First-principles data

Task: estimate the DFT (PBEsol) result for the (010) surface of La2Mn2CGe2 [C2/m] (6.1 Å film).
Answer: specific surface energy 1.71 J/m2

Q: What does PET-OMat-S (machine-learned potential) give for the (10-11) surface plane of Ag2CuAl2 [#166] (9.9 Å thin film)?
A: The specific surface energy is 0.90 J/m2.

Task: estimate the SevenNet-l3i5 (machine-learned potential) result for the (010) surface plane of ordered Hg0.5Zn0.5S0.25Te0.75 [#8] (10.8 Å thin film).
Answer: specific surface energy 0.10 J/m2

Q: What does r2SCAN meta-GGA give for the (11-20) surface plane of PtPd [#187] (12.2 Å thin film)?
A: The specific surface energy is 1.91 J/m2.